Simulation summary

Tl2ZnI2Cl2 (P21)
functional: AM05
K0: 14 GPa